crystal; space group; system; theory; volume [Å³ per atom]
ordered InP0.5Sb0.25As0.25; No. 115; 1/1 superlattice; r2SCAN; 28.6